BeNi3Ce2Si4 (P-4m2) | r2SCAN | Si 3p electron count per atom (filled states): 2.8 | occupied Si 3p band centre relative to E_F: -3.39 eV
MnK2Si4O10 (P-1) | r2SCAN+U | electron density-of-states effective mass: 0.32 m_0 | conduction-band effective DOS at 300 K: 4.6e+18 per cm³ | ΔE to next CB (same spin): 1.73 eV | energy separation to the opposite-spin conduction band minimum: 0.14 eV | effective hole mass: 29 m_0 | m*_DOS,h: 8.0 m_0
TiCaSb2 (R-3m) | r2SCAN+rVV10 | average volume per atom: 26.0 Å³/atom
Cr2LiSbO6 (R3) | r2SCAN+U | average volume per atom: 10.3 Å³/atom
Sr2PdH6 (I4/mmm) | r2SCAN | spectral reflectance R(λ) at 450 nm: 22 % | spectral reflectance R(λ) at 550 nm: 61 % | spectral reflectance R(λ) at 633 nm: 63 % | spectral reflectance R(λ) at 650 nm: 63 %
AlPdY2 (P4/mmm) | r2SCAN | zz component of the Al electric-field-gradient tensor in its principal axis system: -0.57 ×10²¹ V/m² | EFG asymmetry (Al): 0.00 | Al NQCC (absolute value): 2.04 MHz | maximum aluminum nuclear quadrupole resonance (NQR) frequency: 0.611 MHz
Hf2MgP3 (P-3m1) | r2SCAN | Drude plasma energy ħΩ_p: 4.08 eV | root-mean-square Fermi velocity: 7.61 ×10⁵ m/s | bulk resistivity × electron mean free path: 22.8 ×10⁻¹⁶ Ω m² | plasma frequency along the direction where it is lowest: 2.45 eV | ω_p,max: 4.69 eV | figure of merit ρλ along the optimal transport axis: 17.3 ×10⁻¹⁶ Ω m²
SnZn4Pt15 (P4/mmm) | r2SCAN | average volume per atom: 15.1 Å³/atom
TcAg3I2Cl6 (C2/m) | r2SCAN+rVV10 | average atomic basin volume of silver from Bader analysis: 19.8 Å³ | average atomic basin volume of technetium from Bader analysis: 12.4 Å³ | average atomic basin volume of iodine from Bader analysis: 38.6 Å³ | average atomic basin volume of chlorine from Bader analysis: 26.0 Å³
Ga2PdRh (P4/mmm) | r2SCAN | real relative permittivity (n² − k²) at 633 nm: -1.8 | imaginary part of the dielectric function at 633 nm: 12
Cu3PSe3S (Cm) | r2SCAN | energy separation between the two highest valence bands: 0.00 eV
C18H32Cl2CoN12O4 (P-1) | r2SCAN+rVV10 shifted to the HSE06 gap | static refractive index n(0): 1.59 | high-frequency relative permittivity: 2.51 | real part of the complex refractive index at 589 nm: 1.60 | long-wavelength birefringence: 0.030 | birefringence (λ = 589 nm): 0.032 | Abbe value: 60
Ga2ZnTi6 (C2/m) | r2SCAN | average volume per atom: 16.3 Å³/atom
ZnSrO2 (Pnma) | r2SCAN | C11: 170 GPa | C12: 54.2 GPa | C13: 55.4 GPa | C22: 224 GPa | C23: 65.7 GPa | C33: 198 GPa
Zr3Al2N (P4132) | r2SCAN | DOS at the Fermi level: 0.45 per eV per atom
TiZnY2O6 (P21/c) | r2SCAN | shear modulus μ: 79.7 GPa | Young's modulus of elasticity: 209 GPa | Poisson's ratio: 0.31 | density: 5.65 g/cm³ | bulk modulus B: 183 GPa | universal anisotropy index A^U: 0.30
InScCa2O5 (Cmc21) | r2SCAN | bulk modulus B: 59.2 GPa
Mg2TeSe (Cm) | r2SCAN+rVV10 shifted to the HSE06 gap | index of refraction along b at a wavelength of 589 nm: 2.31 | refractive index at 589 nm for light polarized at 31° to a: 2.31 | refractive index at 589 nm at 41° to the c axis: 2.32
C15H7NO3 (P21) | HSE06 | calculated smallest direct band-gap energy E_g,dir: 2.12 eV | calculated band gap including spin-orbit coupling: 2.11 eV
CdAgK2Cl5 (Cmc21) | r2SCAN+rVV10 | K 3p electron count per atom (filled states): 6.0 | potassium 3p band centre (filled states only, valence band top at zero): -12.37 eV | Ag 4d electron count per atom (filled states): 9.9 | silver 4d band centre (filled states only, valence band top at zero): -1.84 eV | Cd 4d electron count per atom (filled states): 10 | cadmium 4d band centre (filled states only, valence band top at zero): -7.74 eV
Y2Si (Cmcm) | r2SCAN | average volume per atom: 26.1 Å³/atom
CuCrTiS4 (Imma) | r2SCAN | net magnetization: 0.00 μB/atom
ThSm2S5 (Pnma) | r2SCAN shifted to the HSE06 gap | static refractive index n(0): 2.67 | high-frequency relative permittivity: 7.12 | real part of the complex refractive index at 589 nm: 2.86 | long-wavelength birefringence: 0.038 | birefringence (λ = 589 nm): 0.055 | photon energy hν at the 1 per micron onset of direct absorption: 2.67 eV
YP7 (P21/c) | r2SCAN | C46: -7.1 GPa
PtSr3O6 (R-3) | r2SCAN | Drude plasma energy ħΩ_p: 0.95 eV | root-mean-square Fermi velocity: 0.90 ×10⁵ m/s | bulk resistivity × electron mean free path: 52.2 ×10⁻¹⁶ Ω m² | plasma frequency along the direction where it is lowest: 0.79 eV | ω_p,max: 1.02 eV | figure of merit ρλ along the optimal transport axis: 46.2 ×10⁻¹⁶ Ω m²
LiBaYCl6 (P-31c) | r2SCAN+rVV10 | electron density-of-states effective mass: 8.8 m_0 | conduction-band effective DOS at 300 K: 6.5e+20 per cm³ | gap to the next-higher conduction band: 0.00 eV | effective hole mass: 8.2 m_0 | m*_DOS,h: 16 m_0 | effective density of states at the valence band edge at 300 K: 1.6e+21 per cm³
ZrHfAs2S2 (Imm2) | r2SCAN | Hf 5d electron count per atom (filled states): 2.8 | Zr 4d electron count per atom (filled states): 2.8 | As 4s electron count per atom (filled states): 1.6 | occupied As 4s band centre relative to E_F: -10.90 eV | As 4p electron count per atom (filled states): 3.6 | occupied As 4p band centre relative to E_F: -3.04 eV
Ca2TeI2 (R-3m) | HSE06 | calculated smallest direct band-gap energy E_g,dir: 4.20 eV | calculated band gap including spin-orbit coupling: 3.12 eV | calculated smallest same-k valence-to-conduction gap with SOC: 4.07 eV
ZnRu2Nb (Fm-3m) | r2SCAN | real relative permittivity (n² − k²) at 633 nm: 20 | imaginary part of the dielectric function at 633 nm: 26
Ni4ScSi (Cmmm) | r2SCAN | first-neighbor distance r(Ni–Si): 2.32 Å | first-neighbor distance r(Sc–Ni): 2.67 Å
PdSe6Br2 (P-1) | r2SCAN+rVV10 | zz component of the Br electric-field-gradient tensor in its principal axis system: 35.9 ×10²¹ V/m² | EFG asymmetry (Br): 0.05 | Br NQCC (absolute value): 268 MHz | maximum bromine nuclear quadrupole resonance (NQR) frequency: 134 MHz
schafarzikite-type NiSb2O4 | r2SCAN+U | net magnetization: 0.00 μB/atom